Simulation summary

With HSE06, we obtain for the (110) facet of TiIr4Al5 (P4/mmm, No. 123) (4.2 Å thick layer) a DOS near E_F (about ±0.2 eV) of 0.462 states/eV per atom.
With r2SCAN+SOC, we obtain for Pb on the Mg site (PbMg) in Mg2Pd5Al (Pbam, No. 55) (on 1 of 8 sublattice sites) a DOS near E_F (about ±0.4 eV) of 0.232 states/eV per atom.
Calculations on the (10-10) facet of Rh2Pd7 (P-31m, No. 162) (4.1 Å thick layer) with GGA-PBEsol yield a surface energy σ of 2.2 J/m².
With AM05, we obtain for the (010) facet of TiNbMoCo (Imm2, No. 44) (8.5 Å thick layer) a work function φ of 3.8 eV.
Calculations on beta-SrCN2 (R-3m) with TASK yield a calculated direct gap E_g,dir of 5.986 eV.
With HSE06, we obtain for LuNi (Pnma, No. 62) a DOS near E_F (about ±0.2 eV) of 0.476 states/eV per atom.
Calculations on Na2CdSiS4 (I-42m, No. 121) with PET-OMAD-S (machine-learned potential) yield a mean atomic volume of 20 Å^3/atom.
Calculations on the (100) facet of ZrTiGe2O8 (Cmm2, No. 35) (9.6 Å thick layer) with HSE06 yield a VBM depth below vacuum of 8.4 eV.
Calculations on AgInSe2 (R-3m) with HSE06 yield a DOS near E_F (about ±0.4 eV) of 0.149 states/eV per atom.
With LDA, we obtain for GaAl5P6 (R3, No. 146) a calculated largest energy gap near the Fermi level of 1.750 eV and a calculated energy gap between occupied and unoccupied states of 1.750 eV.
With PET-OMat-S (machine-learned potential), we obtain for K3AgAu2As2 (C2/m, No. 12) a mean atomic volume of 29 Å^3/atom.
With GGA-PBEsol, we obtain for Mg2Hg6SeSTe6 (Pm) an enthalpy of formation of -0.4 eV/atom.